Computed values

Fe2Al [Pnma, no. 62]
functional: DFT-r2SCAN
Fe–Al nearest-neighbor distance: 2.44 Å
Fe–Fe nearest-neighbor distance: 2.48 Å

YNiBi2 [P4/nmm, no. 129]
functional: DFT-r2SCAN
Ni–Bi nearest-neighbor distance: 2.64 Å
Y–Ni nearest-neighbor distance: 3.12 Å
Bi–Bi nearest-neighbor distance: 3.20 Å

Ca5Ga2Ge [I4/mcm]
functional: DFT-r2SCAN
Ga–Ga nearest-neighbor distance: 2.45 Å
Ca–Ga nearest-neighbor distance: 3.14 Å
Ca–Ge nearest-neighbor distance: 3.28 Å

Rb2TiCl2F4 [C2/m]
functional: DFT-r2SCAN
Ti–F nearest-neighbor distance: 1.85 Å
Ti–Cl nearest-neighbor distance: 2.41 Å
Rb–F nearest-neighbor distance: 2.92 Å

Y2Pt4Ga3Ge [P-4m2, no. 115]
functional: DFT-r2SCAN
Pt–Ga nearest-neighbor distance: 2.44 Å
Pt–Ge nearest-neighbor distance: 2.52 Å
Y–Pt nearest-neighbor distance: 3.15 Å

La5Ru [C2/m, no. 12]
functional: DFT-r2SCAN
La–Ru nearest-neighbor distance: 2.74 Å
La–La nearest-neighbor distance: 3.54 Å

Ca2IrC2 [P-3m1, no. 164]
functional: DFT-r2SCAN
C–C nearest-neighbor distance: 1.31 Å
Ir–C nearest-neighbor distance: 1.99 Å
Ca–C nearest-neighbor distance: 2.68 Å

Pd8Si2Se [C2/m, no. 12]
functional: DFT-r2SCAN
Pd–Si nearest-neighbor distance: 2.36 Å
Pd–Se nearest-neighbor distance: 2.58 Å

Hf6CrIn2 [P-62m]
functional: DFT-r2SCAN
Hf–Cr nearest-neighbor distance: 2.67 Å
Hf–In nearest-neighbor distance: 3.06 Å

Sr2Pd3In2 [C2/m, no. 12]
functional: DFT-r2SCAN
Pd–In nearest-neighbor distance: 2.72 Å
Pd–Pd nearest-neighbor distance: 2.89 Å
Sr–Pd nearest-neighbor distance: 3.16 Å

PbAm3I8 [P3m1, no. 156]
functional: r²SCAN+rVV10
Am–I nearest-neighbor distance: 3.22 Å
Pb–I nearest-neighbor distance: 3.24 Å

Ba2InAsSe5 [Cmc21, no. 36]
functional: r²SCAN+rVV10
As–Se nearest-neighbor distance: 2.40 Å
In–Se nearest-neighbor distance: 2.56 Å
Ba–Se nearest-neighbor distance: 3.23 Å

GeB4O7 [Pmn21, no. 31]
functional: DFT-r2SCAN
B–O nearest-neighbor distance: 1.39 Å
Ge–O nearest-neighbor distance: 2.06 Å

ZrNiRhPd [Pmmm]
functional: DFT-r2SCAN
Ni–Pd nearest-neighbor distance: 2.71 Å
Zr–Rh nearest-neighbor distance: 2.71 Å

Rb2Mg2S3 [C2/m, no. 12]
functional: r²SCAN+rVV10
Mg–S nearest-neighbor distance: 2.36 Å
Rb–S nearest-neighbor distance: 3.22 Å

RbLiScBr5 [C2/c, no. 15]
functional: r²SCAN+rVV10
Li–Br nearest-neighbor distance: 2.48 Å
Sc–Br nearest-neighbor distance: 2.64 Å
Rb–Br nearest-neighbor distance: 3.33 Å

U2Re2C3 [C2/m, no. 12]
functional: DFT-r2SCAN
Re–C nearest-neighbor distance: 2.06 Å
U–C nearest-neighbor distance: 2.47 Å

Sc2IrPdIn4 [Amm2, no. 38]
functional: DFT-r2SCAN
Ir–In nearest-neighbor distance: 2.71 Å
Pd–In nearest-neighbor distance: 2.73 Å
Sc–Pd nearest-neighbor distance: 2.89 Å
Sc–Ir nearest-neighbor distance: 2.91 Å

Hf2ZnSi [P21/m, no. 11]
functional: DFT-r2SCAN
Zn–Si nearest-neighbor distance: 2.42 Å
Hf–Si nearest-neighbor distance: 2.73 Å

Sc6Zr2Ti [P42/mnm]
functional: DFT-r2SCAN
Sc–Zr nearest-neighbor distance: 3.10 Å
Sc–Ti nearest-neighbor distance: 3.14 Å

Ca8Pt2In [C2/m, no. 12]
functional: DFT-r2SCAN
Ca–Pt nearest-neighbor distance: 2.99 Å
Ca–In nearest-neighbor distance: 3.31 Å

TiS2I2 [C2/m, no. 12]
functional: r²SCAN+rVV10
S–S nearest-neighbor distance: 2.03 Å
Ti–S nearest-neighbor distance: 2.45 Å
Ti–I nearest-neighbor distance: 2.83 Å

HgCd3F8 [Pm-3m]
functional: DFT-r2SCAN
Cd–F nearest-neighbor distance: 2.34 Å
Hg–F nearest-neighbor distance: 2.39 Å

RhPS4 [P-1, no. 2]
functional: r²SCAN+rVV10
P–S nearest-neighbor distance: 2.00 Å
Rh–S nearest-neighbor distance: 2.36 Å

FrAuUSe3 [Cmcm, no. 63]
functional: r²SCAN+rVV10
Au–Se nearest-neighbor distance: 2.56 Å
U–Se nearest-neighbor distance: 2.86 Å
Fr–Se nearest-neighbor distance: 3.68 Å

Sr3Al2SnO9 [P-3m1, no. 164]
functional: DFT-r2SCAN
Al–O nearest-neighbor distance: 1.88 Å
Sn–O nearest-neighbor distance: 2.03 Å
Sr–O nearest-neighbor distance: 2.73 Å

Pd5Cu2Au [I4/mmm, no. 139]
functional: DFT-r2SCAN
Cu–Au nearest-neighbor distance: 2.72 Å
Pd–Cu nearest-neighbor distance: 2.72 Å
Pd–Pd nearest-neighbor distance: 2.72 Å

Mn3Al2Si3O12 [Ia-3d, no. 230]
functional: r²SCAN+U
Si–O nearest-neighbor distance: 1.64 Å
Al–O nearest-neighbor distance: 1.90 Å
Mn–O nearest-neighbor distance: 2.25 Å

HoYSe2Br2 [Pmm2, no. 25]
functional: r²SCAN+rVV10
Ho–Br nearest-neighbor distance: 2.79 Å
Y–Br nearest-neighbor distance: 2.80 Å
Ho–Se nearest-neighbor distance: 2.82 Å
Y–Se nearest-neighbor distance: 2.82 Å

TlCeIn2Br6 [R3, no. 146]
functional: r²SCAN+U
Ce–Br nearest-neighbor distance: 2.91 Å
In–Br nearest-neighbor distance: 3.23 Å
Tl–Br nearest-neighbor distance: 3.27 Å

ErOs2 [P63/mmc]
functional: DFT-r2SCAN
Os–Os nearest-neighbor distance: 2.55 Å
Er–Os nearest-neighbor distance: 3.09 Å

La3MnSe6 [Cmc21, no. 36]
functional: r²SCAN+rVV10
Mn–Se nearest-neighbor distance: 2.44 Å
La–Se nearest-neighbor distance: 2.93 Å